Q: What does MACE-MPA-0 (machine-learned potential) give for La6PSb5 in C2/m?
A: The formation energy from the elements is -1.31 eV/atom.

Task: estimate the PET-OMat-S (machine-learned potential) result for KAuCdS2 in P2/c.
Answer: formation energy from the elements -0.72 eV/atom

Q: What does PBEsol give for BaIr in Pnma?
A: The formation energy from the elements is -0.15 eV/atom.

Task: estimate the PBEsol result for Au5Ga2Ge2 in C2/m.
Answer: formation energy from the elements -0.07 eV/atom